Calculated properties

Q: What does the study of doping limits (r²SCAN+rVV10, against HSE06's band edges) give for LuAl3C3 (space group P63/mmc)?
A: The EC − EF at the n-type doping limit is -1.09 eV, the p-type doping limit relative to the valence band maximum is -0.26 eV and the max(n-type doping limit below CBM, p-type doping limit above VBM) is -0.26 eV.

Q: What does the study of doping limits (r²SCAN, against HSE06's band edges) give for Wadsley–Roth VNb9O25?
A: The EC − EF at the n-type doping limit is -0.23 eV and the p-type doping limit relative to the valence band maximum is 2.05 eV.